DFT results

We ran GGA-PBE on Rb3MnO4 in No. 36 and found that its calculated minimum direct band gap is 1.54 eV.
We ran r2SCAN+U on Fe2OCl4 in Amm2 and found that its calculated minimum direct band gap is 2.67 eV.